Compound, Symmetry, Case, Functional, Remark, Result
SiBrCH₃(a) → CH₃(a) + SiBr(a) at the Si-terminated Mo₃Si(110) surface, -, -, RPBE//rev-vdW-DF2, -, activation barrier from the adsorbed reactant 1.32 eV
CH₂N* → CH₂* + N* on Rh(111), -, -, RPBE//rev-vdW-DF2, -, activation barrier from the adsorbed reactant 1.55 eV
reaction Ru(chd)(CO)3* → Ru(cyclo[CH2CHCHCHCHCH])(CO)3* + H* on Ru(0001) precovered with 10.1 H per nm², -, "1.59 nm² cell, chd: 1,3-cyclohexadiene", RPBE//rev-vdW-DF2, the search may have missed a lower arrangement of the layer, "activation barrier from the adsorbed reactant 1.19 eV; energy of the transition state relative to the gas-phase reactant 0.70 eV; energy of the transition state less that on the clean surface, both relative to the gas 0.97 eV"
Mg-doped tetragonal (P42/nmc) HfO₂ with Mg on 6.25% of cation sites and compensating vacancies on 3.12% of O sites, -, "coherent with the (111) plane of the polar phase at +2% biaxial strain, in its own most stable orientation, one SQS supercell (Hf₃₀Mg₂O₆₂)", DFT-LDA, "the same calculation in r2SCAN+rVV10 missed its lab check; the tetragonal cell is distorted, and is tetragonal only on average", "mean static permittivity (at fixed strain) 26.8; static permittivity normal to the film (at fixed strain, with its fourfold axis at about 55° to the film's normal) 22.4; lowest principal static permittivity (at fixed strain) 19.8; middle principal static permittivity (at fixed strain) 28.1; highest principal static permittivity (at fixed strain) 32.5"
amorphous In-Zn mixed oxide with a molar In-to-Zn ratio of 5:1, -, "O atom (bonded to 4 In; 2.14 Å from the defect) at an O vacancy (charge +2; the missing O was bonded to 3 In; nearest metals In at 2.0 Å, In at 2.3 Å, In at 2.7 Å, In at 3.2 Å and In at 3.3 Å)", LAK on r²SCAN geometries, such values missed their lab check; a learned potential made the glass, quadrupole coupling C_Q of ¹⁷O -3.29 MHz
free-standing 1T-SnSe₂ monolayer with C at the Se site, -, -, hybrid DFT (HSE06), depends on the cell's size; the same atoms are lower as another defect; such values missed their lab check, transition level above valence band (0/-1) 1.57 eV; transition level below conduction band (0/-1) -0.05 eV; transition level relative to the vacuum level (0/-1) -5.01 eV
gas-phase reaction Co(MeCp)(chd) + H2 → CoH(chd) + MeCpH, -, "chd: 1,3-cyclohexadiene", ωB97M-V//PBE0-D3(BJ), not checked against measurements; the products need a change of spin; oxidative addition wasn't searched, "activation enthalpy at 298 K (one step, from separated reactants) 207.5 kJ/mol; Gibbs energy of activation at 298 K and 1 bar (one step, from separated reactants) 243 kJ/mol; Gibbs energy of activation at 500 K and 1 bar (one step, from separated reactants) 268 kJ/mol; Gibbs energy of activation at 700 K and 1 bar (one step, from separated reactants) 294 kJ/mol"
first transition state in the aqueous cleavage of the Si-C bond of Si(OH)3-CH2Si(OH)3 (a cluster model of SiC or SiCO) by OH⁻, -, "3 further explicit waters, etchant at 1 mol/L, associative path; at this point: Si-O forms and H transfer", B3LYP-D4/C-PCM, -, Si-C distance (bond to the leaving group) 1.888 Å; magnitude of the imaginary frequency 752 cm-1; Si-O distance (forming bond) 1.974 Å; angle between the forming bond and the bond to the leaving group 86 degrees
(101) surface of α-cristobalite SiO₂ with a single-silanol density of 4.9 nm⁻², -, "etch step (*O)2HfF2 + HCl(g) → (*O)HfClF2···*OH (HCl adding across the Hf-O back bond; once the site has reacted with 1 HF; Hf in place of the reacting Si atom; the site also has a dative bond to *OH), in-plane cell area of 1.63 nm²", HSE06-D3(BJ)//r²SCAN+rVV10, r2SCAN+rVV10 missed its lab check on barriers, activation barrier (from the adsorbed state) 0.20 eV; transition-state energy (relative to the separated reactants) -0.17 eV; reverse barrier 0.38 eV; overall barrier (largest rise from any state to a later one) 0.20 eV
α-Al₂O₃, "R-3c, rhombohedral", interstitial manganese atom, DD-RSH-CAM, a lower state may be missing; less sure for a partly filled d or f shell; the host's gap may be too wide; this method missed its lab check, transition level above valence band (+4/+3) 2.03 eV; transition level below conduction band (+4/+3) 7.95 eV; transition level above valence band (+3/+2) 2.97 eV; transition level below conduction band (+3/+2) 7.01 eV; transition level above valence band (+2/+1) 7.03 eV; transition level below conduction band (+2/+1) 2.95 eV
SiI* → I* + Si* on Ni-terminated δ-Ni₂Si(100) (b < a < c setting), -, -, optB88-vdW//rev-vdW-DF2, the same calculation in rev-vdW-DF2 missed its lab check; a bond is so stretched that an adsorbate may be little more than its pieces, activation barrier from the adsorbed reactant 0.18 eV
gas-phase reaction TaCl4(NiPr2) → TaCl4 + NiPr2, -, -, CCSD(T)//PBE0-D3(BJ), not checked against measurements, bond dissociation enthalpy at 298 K 318.6 kJ/mol
bilayer of α-In2Se3-type Ga2Se3 (fourfold side up) on α-In2Se3-type Ga2Se3 (fourfold side down) sliding from AbBcA BaCcB to AbBcA CbAaC stacking, -, "stacking listed bottom to top, anions in uppercase", DFT-LDA, not checked against measurements; a change to the β form may be easier than sliding, sliding barrier 18.79 meV per unit cell; sliding barrier per area 1.555 meV/Å²
amorphous In-Zn mixed oxide with a molar In-to-Zn ratio of 1:2, -, "O atom (bonded to 2 In and 2 Zn at 2.01 to 2.26 Å), pristine, quenched model 2", DFT (r2SCAN), such values missed their lab check; a learned potential made the glass, quadrupole coupling C_Q of ¹⁷O 2.19 MHz; field-gradient asymmetry η 0.30
Cu, "Fm-3m, cubic", "V solute–vacancy exchange jump into a neighboring Cu site, hop length 2.53 Å, hop vector (0, 0.5, 0.5) in units of the lattice vectors a, b, c", DFT (PBEsol), not checked against measurements; sensitive to the k-points; not relaxed in its magnetic state, energy barrier 0.61 eV
Σ5 (790)/(11 -3 0)[001] asymmetric tilt grain boundary in bcc Ta, -, -, PBEsol + Landauer transport, the same calculation in r2SCAN missed its lab check, specific resistance 0.725 fΩ m²; mean electron reflection probability (incident from the (790) grain) 55.9 %; mean electron reflection probability (incident from the (11 -3 0) grain) 57.1 %; Landauer conductance per area 0.7789 ×10¹⁵ S/m²